DFT results

crystal, theory, remark, result
"Cmce Bi₂TeO₆(110) on top of Fm3̄m NaCl(100), lattice match 2", r2SCAN+rVV10 with HSE06 band edges, -, valence band offset ΔE_v (positive if lower in the substrate) 0.272 eV; conduction band offset ΔE_c (positive if lower in the substrate) -3.45 eV
"junction between AlP₀.₈₇₅Sb₀.₁₂₅ and Ge, coherently strained to (110)-oriented Ge", HSE06 + spin-orbit coupling, this method failed a lab check: barrier for electrons, conduction band offset ΔE_c (positive if lower in the first layer) 0.241 eV